Calculated properties

HfZrTi2N4 (R3m, No. 160), (0001)-plane biaxial strain: +3% by GGA-PBE -> ε_⊥ (normal to the (0001) plane) -2.186 %
MgZn5O6 (P3m1), -1% biaxial strain in the (0001) plane by GGA-PBE -> ε_⊥ (normal to the (0001) plane) 0.940 %
GeSi3 (R3m, No. 160), (0001)-plane biaxial strain: +4.5% by GGA-PBE -> ε_⊥ (normal to the (0001) plane) -1.570 %
InAlN2 (P3m1, No. 156), (0001)-plane biaxial strain: -3% by GGA-PBE -> ε_⊥ (normal to the (0001) plane) 1.846 %